Calculated properties

Formula; Symmetry; Case; Functional; Remark; Result
gaseous Ir(O2CH)3; -; name: tris(formato)iridium; ωB97M-V without VV10//ωB97X-D3(BJ); not checked against measurements; mean static electronic polarizability volume α′ 12.8 Å3
(0001) face of beta-Si3N4 carrying 6.0 NH2 sites and 6.0 NH sites per nm²; -; "band of the C-H stretch of CH3 bonded to N (the 2nd highest in wavenumber of 3 such; 3 modes per cell) at the reacting site after the step N-H* + SiMe2(NMe2)2 → N-SiMe(NMe2)2* + CH4, cell area 1.5 nm²"; r2SCAN+rVV10; "such values missed their lab check in r2SCAN+rVV10; the product may have lower forms"; "intensity-weighted mean harmonic frequency 2976 1/cm; anharmonic vibrational frequency in the Morse approximation 2846 1/cm; harmonic wavenumber ν̃ of the deuterated analogue (D instead of H) 2195 1/cm"
a-SiO2 (4.1 OH/nm²); -; "reaction MoF6 → MoF5* + F* at a full inhibitor layer of acetylacetone (enol) (bound by Hacac → C5H7O2* + H*; 0.7 per nm²), at a gas pressure of 10 Pa, in a 1.45 nm² simulation cell"; transition-state theory on optB88-vdW//r2SCAN+rVV10; "not checked against measurements; from a constrained structure, not a true saddle; one patch of a glass that a learned potential made; the slab has a lower form; with estimated vibrations"; log10 of the rate constant from the adsorbed state in s⁻¹ at 400 °C 4.3
B2H6 adsorbed on bare Cu(111); -; coverage 1.14 per nm², intact; vdW-DF2; the same calculation in r2SCAN+rVV10 missed its lab check; electronic adsorption energy ΔE_ads, exothermic negative -0.20 eV
antipolar orthorhombic (Pbca) HfO2 with Ba on 3.12% of the cation sites and compensating vacancies on 1.56% of the O sites; -; clamped to the polar phase's (111) plane at +2% biaxial strain, in its own lowest orientation, one quasi-random Hf31BaO63 cell; r2SCAN+rVV10; -; "Bader charge of Ba (average) 1.54 e; Bader charge of Hf (average) 2.73 e; Bader charge of O (average) -1.37 e"
hydroxylated m-HfO2(-111) (2.3 terminal OH/nm², 2.3 bridging OH/nm², 2.3 H2O/nm²); -; etch step *Hf + *OH + HF(g) + HF(g) → *Hf-F + HF(g) + H2O(g) (HF turning OH into H2O, with a second HF as the proton's relay), 1.31 nm² surface cell; ωB97M-V//r2SCAN+rVV10; "not checked against measurements; a barrierless path may exist; a higher saddle may lie on the way; a lower path may exist; the saddle covers only a later part of the step"; "activation barrier relative to the initial state 0.03 eV; TS energy relative to separated reactants -2.27 eV"
W(NtBu)2(NMe2)2 adsorbed on Si(111), with one H on each top Si atom; -; associative (non-dissociative) adsorption at 0.65 nm⁻²; r2SCAN+rVV10; -; "Q_Bader(adsorbate), net -0.01 e; VL shift upon adsorption -0.12 eV"
the gas-phase reaction ReBr4 → ReBr3 + Br; -; -; PBE0-D3(BJ); a ground state's spin is unsure; "bond dissociation enthalpy (BDE) at 298 K 259.4 kJ mol⁻¹; ΔS(298 K, 1 bar) for the reaction 141 J/(mol K)"
amorphous In-Ga-Zn oxide (In:Ga:Zn = 2:3:1); -; "In atom (bonded to 6 O; 2.42 Å from the defect) at an O vacancy holding two H (charge 0; as two H on metals; the missing O was bonded to 2 In, 1 Ga and 1 Zn; nearest metals In at 1.8 Å, Ga at 2.1 Å, Zn at 2.4 Å, In at 2.4 Å and In at 3.4 Å)"; LAK on r2SCAN geometries; "such values missed their lab check, which had only other elements; a learned potential made the glass"; C_Q(¹¹⁵In) -286 MHz
GeClBr⁻ formation by electron attachment to gas-phase GeClBr2 with loss of a neutral bromine atom; -; -; PBE0-D3(BJ)//ωB97X-D3(BJ); not checked against measurements; thermodynamic threshold energy at 0 K -0.01 eV
the reaction CH3CH* → CH3* + CH* on Co(0001); -; -; rev-vdW-DF2; -; "length of the breaking C-C bond at the TS 1.96 Å; magnitude of the imaginary frequency at the transition state in the rigid-slab approximation 456 1/cm; transition-state net Bader charge of the adsorbate -0.52 e; zero-point energy correction to the forward activation energy -0.05 eV"
Ge–H bond cleavage in GeH3-H by HF in aqueous solution; -; direct reaction in 1 M etchant without forming an adduct, 3 extra explicit solvent waters; B3LYP-D4/C-PCM; "this method missed its lab check; ωB97M-V's barriers for Ge and SiGe are far above those from measured etch rates"; Gibbs free energy at 25 °C of the upper point relative to the lower point (points taken from the ωB97M-V barrier) 142.0 kJ mol⁻¹
amorphous In-Ga-Zn oxide (In:Ga:Zn = 3:2:1); -; "In atom (bonded to 5 O; 3.47 Å from the defect) at interstitial H (charge -1; as H on metal; nearest metals In at 1.9 Å, In at 1.9 Å, Zn at 2.7 Å, In at 3.2 Å and In at 3.3 Å)"; HSE06 on r2SCAN geometries; "such values missed their lab check, which had only other elements; a learned potential made the glass; usually not the lowest form at this charge"; C_Q(¹¹⁵In) -332 MHz
zinc-blende BP; F-43m; Al on B's site, neutral; PBEsol (partly with r2SCAN force constants) + T-matrix and Boltzmann transport; the same calculation in r2SCAN missed its lab check; "lattice thermal conductivity at 300 K for a defect concentration of 1 × 10¹⁷ cm⁻³ 493 W/m·K; phonon thermal conductivity at 300 K and a defect density of 1 × 10¹⁸ cm⁻³ 475 W/m·K; kL (300 K, defect conc. 1e19 cm⁻³) 386 W/m·K; lattice thermal conductivity at 300 K for a defect concentration of 1 × 10²⁰ cm⁻³ 222 W/m·K; lattice thermal conductivity at 300 K for a defect concentration of 1 × 10²¹ cm⁻³ 91.8 W/m·K"
an O vacancy near the interface of amorphous Al2O3 on bixbyite In2O3(001); -; 5.2 Å into the amorphous Al2O3 from interface 1, total charge 0, reaction: the O vacancy + H2 → 2 H on its cations; HISS + transition-state theory with a kT/h prefactor; "one path at one site in one model; not checked against measurements"; "base-10 logarithm of the zero-point-corrected forward rate in s⁻¹ at 125 °C 3.3; base-10 logarithm of the zero-point-corrected forward rate in s⁻¹ at 400 °C 7.5; common logarithm of the zero-point-corrected back-reaction rate in s⁻¹ at 125 °C -17.5; common logarithm of the zero-point-corrected back-reaction rate in s⁻¹ at 400 °C -4.9"
SrTiO3-based perovskite alloy with 4 La on the Sr sublattice and 4 Al on the Ti sublattice per 8 formula units; -; one quasi-random cell, stress-free, space group Cc, pseudocubic axes a ≤ b ≤ c, single domain at 0 K and fixed strain; r2SCAN+rVV10 with PBEsol's Born charges and ε∞; "this method missed its lab check; omits the quantum motion that keeps real SrTiO3 non-polar"; "orientationally averaged static dielectric constant 42.9; static k-value in the a direction 43.2; static relative permittivity along the b axis 42.7; static dielectric constant along c 42.7"